DFT results

Task: estimate the r2SCAN+SOC result for Hf₄AuGeC₂ (P-6m2, #187).
Answer: average volume per atom 16.1 Å^3/atom

Task: estimate the r2SCAN+D3(BJ) result for Sc₄ZrCd₅ (P4/mmm, #123).
Answer: average volume per atom 21.3 Å^3/atom

Task: estimate the PBEsol result for TlSe-type InGaSe2 (I4/mcm) (+1.6% uniaxial strain along [110]).
Answer: average volume per atom 24.7 Å^3/atom

Task: estimate the r2SCAN result for Nb₄P₅ (I4/m, #87) (+0.5% biaxial strain in the (001) plane).
Answer: average volume per atom 17.3 Å^3/atom